Computed values

a short-circuited WN(0001)/ZnO(0001)/WN(0001) capacitor with a wurtzite film and N-terminated electrodes (single-domain ferroelectric 8 cation planes thick, misfit taken up by straining NiAs-type WN, abrupt interfaces, P directed from plane 1 toward the opposite interface) was studied in r²SCAN+rVV10 (remark: not checked against measurements; an electrode reconstructed), where its mean cation Bader charge in cation plane 7 equals 1.27 e and its mean cation Bader charge in cation plane 8 equals 1.29 e.